Formula  Space group  Method  Remark  Result
YInTe3  Ama2, orthorhombic  r2SCAN+rVV10  -  pressure coefficient of the band gap dE_g/dP -87.1 meV/GPa; theoretical ∂E_g/∂(ln V) 1.30 eV; bulk modulus under hydrostatic loading 14.9 GPa
C7H4N2O2Se  P21  r2SCAN+rVV10  -  pressure coefficient of the band gap dE_g/dP -212 meV/GPa; theoretical ∂E_g/∂(ln V) 2.75 eV; theoretical change in the smallest direct energy gap per unit volumetric strain 2.19 eV; bulk modulus under hydrostatic loading 13.0 GPa
BaFe2(P2O7)2  P-1, triclinic  r2SCAN+U  -  pressure coefficient of the band gap dE_g/dP 39.1 meV/GPa; theoretical ∂E_g/∂(ln V) -2.13 eV; theoretical change in the smallest direct energy gap per unit volumetric strain -2.11 eV; normalized volume derivative of the magnetic moment, (V/M)(dM/dV) 0.00; bulk modulus under hydrostatic loading 54.6 GPa
potassium copper phosphate (KCuPO4)  P21, monoclinic  r2SCAN meta-GGA  -  pressure coefficient of the band gap dE_g/dP 33.3 meV/GPa; theoretical ∂E_g/∂(ln V) -1.75 eV; theoretical change in the smallest direct energy gap per unit volumetric strain -1.74 eV; normalized volume derivative of the magnetic moment, (V/M)(dM/dV) -0.05; bulk modulus under hydrostatic loading 52.4 GPa
Ba3MnSn2O9  P-3m1, trigonal  r2SCAN+U  -  pressure coefficient of the band gap dE_g/dP 49.9 meV/GPa; theoretical ∂E_g/∂(ln V) -7.99 eV; theoretical change in the smallest direct energy gap per unit volumetric strain -8.00 eV; normalized volume derivative of the magnetic moment, (V/M)(dM/dV) 0.75; bulk modulus under hydrostatic loading 160 GPa
C24H48N2O2  P-1, triclinic  r2SCAN+rVV10  -  pressure coefficient of the band gap dE_g/dP 103 meV/GPa; theoretical ∂E_g/∂(ln V) -1.21 eV; theoretical change in the smallest direct energy gap per unit volumetric strain -1.54 eV; bulk modulus under hydrostatic loading 11.7 GPa
strontium monoaluminate (SrAl2O4)  P21, monoclinic  r2SCAN meta-GGA  -  pressure coefficient of the band gap dE_g/dP 67.5 meV/GPa; theoretical ∂E_g/∂(ln V) -5.76 eV; theoretical change in the smallest direct energy gap per unit volumetric strain -5.08 eV; bulk modulus under hydrostatic loading 85.3 GPa
AgTeS2O8  C2/m, monoclinic  r2SCAN+rVV10  -  pressure coefficient of the band gap dE_g/dP 18.1 meV/GPa; theoretical ∂E_g/∂(ln V) -0.53 eV; theoretical change in the smallest direct energy gap per unit volumetric strain -0.31 eV; normalized volume derivative of the magnetic moment, (V/M)(dM/dV) 0.16; bulk modulus under hydrostatic loading 29.2 GPa
BaLa2In2Se7  Pbam, orthorhombic  r2SCAN+rVV10  -  pressure coefficient of the band gap dE_g/dP -24.7 meV/GPa; theoretical ∂E_g/∂(ln V) 1.29 eV; theoretical change in the smallest direct energy gap per unit volumetric strain 1.29 eV; bulk modulus under hydrostatic loading 52.1 GPa
Ag2WO2F4  Pbcn, orthorhombic  r2SCAN meta-GGA  -  pressure coefficient of the band gap dE_g/dP -71.2 meV/GPa; theoretical ∂E_g/∂(ln V) 3.45 eV; theoretical change in the smallest direct energy gap per unit volumetric strain 3.45 eV; bulk modulus under hydrostatic loading 48.4 GPa
Cu(O2)(SeO3)  P212121  r2SCAN meta-GGA  -  pressure coefficient of the band gap dE_g/dP -50.2 meV/GPa; theoretical ∂E_g/∂(ln V) 0.76 eV; theoretical change in the smallest direct energy gap per unit volumetric strain 0.62 eV; normalized volume derivative of the magnetic moment, (V/M)(dM/dV) 0.42; bulk modulus under hydrostatic loading 15.1 GPa
MgFeF6  P-1, triclinic  r2SCAN+U  -  pressure coefficient of the band gap dE_g/dP 16.5 meV/GPa; theoretical ∂E_g/∂(ln V) -0.41 eV; theoretical change in the smallest direct energy gap per unit volumetric strain -0.38 eV; normalized volume derivative of the magnetic moment, (V/M)(dM/dV) 0.03; bulk modulus under hydrostatic loading 24.6 GPa
C8H16CuN8Pt  P-1, triclinic  r2SCAN+rVV10  -  pressure coefficient of the band gap dE_g/dP -18.9 meV/GPa; theoretical ∂E_g/∂(ln V) 0.25 eV; theoretical change in the smallest direct energy gap per unit volumetric strain 0.68 eV; bulk modulus under hydrostatic loading 13.3 GPa
NbRhSn  F-43m, cubic  r2SCAN meta-GGA  -  pressure coefficient of the band gap dE_g/dP 1.0 meV/GPa; theoretical ∂E_g/∂(ln V) -0.17 eV; theoretical change in the smallest direct energy gap per unit volumetric strain -0.10 eV; bulk modulus under hydrostatic loading 170 GPa
SrCuSbSe3  P21/m, monoclinic  r2SCAN+rVV10  -  pressure coefficient of the band gap dE_g/dP 74.5 meV/GPa; theoretical ∂E_g/∂(ln V) -3.59 eV; theoretical change in the smallest direct energy gap per unit volumetric strain -3.75 eV; bulk modulus under hydrostatic loading 48.1 GPa
NaY(SeO3)2  Pna21, orthorhombic  r2SCAN meta-GGA  -  pressure coefficient of the band gap dE_g/dP -17.0 meV/GPa; theoretical ∂E_g/∂(ln V) 0.65 eV; theoretical change in the smallest direct energy gap per unit volumetric strain 0.68 eV; bulk modulus under hydrostatic loading 38.1 GPa
perovskite holmium scandium oxide  -  r2SCAN meta-GGA  4f levels left out  pressure coefficient of the band gap dE_g/dP 8.7 meV/GPa; theoretical ∂E_g/∂(ln V) -1.56 eV; theoretical change in the smallest direct energy gap per unit volumetric strain -1.56 eV; bulk modulus under hydrostatic loading 179 GPa
Rb3GaSb2  Ibam, orthorhombic  r2SCAN+rVV10  -  pressure coefficient of the band gap dE_g/dP 176 meV/GPa; theoretical ∂E_g/∂(ln V) -2.50 eV; theoretical change in the smallest direct energy gap per unit volumetric strain -2.54 eV; bulk modulus under hydrostatic loading 14.2 GPa
Rb2CoBr4  Pnma, orthorhombic  r2SCAN+U+rVV10  -  pressure coefficient of the band gap dE_g/dP -89.9 meV/GPa; theoretical ∂E_g/∂(ln V) 1.28 eV; theoretical change in the smallest direct energy gap per unit volumetric strain 1.25 eV; normalized volume derivative of the magnetic moment, (V/M)(dM/dV) 0.01; bulk modulus under hydrostatic loading 14.2 GPa
BaMgNiF6  P-31c, trigonal  r2SCAN+U  -  pressure coefficient of the band gap dE_g/dP 7.2 meV/GPa; theoretical ∂E_g/∂(ln V) -0.50 eV; theoretical change in the smallest direct energy gap per unit volumetric strain -0.52 eV; normalized volume derivative of the magnetic moment, (V/M)(dM/dV) -0.01; bulk modulus under hydrostatic loading 69.0 GPa
La2CoPtO6  P21/c, monoclinic  r2SCAN+U  -  pressure coefficient of the band gap dE_g/dP 6.0 meV/GPa; theoretical ∂E_g/∂(ln V) -1.00 eV; theoretical change in the smallest direct energy gap per unit volumetric strain -0.72 eV; normalized volume derivative of the magnetic moment, (V/M)(dM/dV) 0.10; bulk modulus under hydrostatic loading 167 GPa
Ca3BN3  P4/mmm, tetragonal  r2SCAN meta-GGA  -  pressure coefficient of the band gap dE_g/dP 2.0 meV/GPa; theoretical ∂E_g/∂(ln V) -0.18 eV; theoretical change in the smallest direct energy gap per unit volumetric strain -0.22 eV; bulk modulus under hydrostatic loading 87.6 GPa
MgAl2Te4  R-3m, rhombohedral  r2SCAN+rVV10  -  pressure coefficient of the band gap dE_g/dP -67.3 meV/GPa; theoretical ∂E_g/∂(ln V) 1.86 eV; theoretical change in the smallest direct energy gap per unit volumetric strain -2.74 eV; bulk modulus under hydrostatic loading 27.6 GPa
Cr7(PO4)6  P-1  r2SCAN+U  -  pressure coefficient of the band gap dE_g/dP -2.8 meV/GPa; theoretical ∂E_g/∂(ln V) 0.39 eV; theoretical change in the smallest direct energy gap per unit volumetric strain 0.33 eV; normalized volume derivative of the magnetic moment, (V/M)(dM/dV) 0.14; bulk modulus under hydrostatic loading 140 GPa